Formula & Space group & Theory & Remark & Result \\
\hline
CrN$_{2}$ & #187 & WC & - & formation energy -0.5 eV per atom \\
MgZn3Hg2S5Se & Cm & DFT-PBEsol & - & incompressibility 65 GPa \\
Mo$_{2}$Si & #162 & PET-OMAD-S (machine-learned potential) & without LO-TO splitting & ω$_{max}$(Γ) 482 1/cm \\
Ti$_{6}$Nb$_{2}$PdPt$_{3}$ & #107 & TPSS & doubtful: it includes the strain energy of another functional's geometry & formation energy -0.6 eV per atom \\